DFT results

formula, symmetry, system, method, result
MgO, Fm-3m, "V substituting for Mg, 1 in 27", PBEsol+SOC, total spin magnetic moment of the cell 3.002 μB; largest local magnetic moment (spin contribution) 2.536 μB; max. abs. orbital moment on a single atom 0.030 μB
YScGa, P4/nmm, "(1 0 0) slab, 6.4 Å thin film", DFT-LDA, work function φ 2.71 eV
KAt (potassium astatide), Fm-3m, -, PET-MAD-S 1.6 (machine-learned potential), cell volume per atom 50.0 A^3/atom
hexagonal zirconium monoxide, -, "(10-11) slab, 10.4 Å thin film", HSE12, calculated bandgap energy 0.00 eV
ordered In0.5Ga0.5As0.5P0.5, P1, -, hybrid DFT (HSE06), calculated bandgap energy 1.36 eV
Hf2VC3, I4/mmm, "(1 1 0) slab, 9.0 Å thin film", DFT (r2SCAN), mean NN distance 2.125 angstrom; film thickness (nucleus to nucleus) 6.852 angstrom; minimum distance between any two atoms 1.934 angstrom
Hf3C2N, P-3m1, -, DFT (r2SCAN), formation enthalpy -1.46 eV per atom
Bi3Se4, R-3m, "bismuth-site calcium (Ca_Bi) (site 2 of 2), substituted fraction x = 1/12", r2SCAN+D3(BJ)-ATM, density of states within about 0.4 eV of the Fermi energy 0.300 states/eV per atom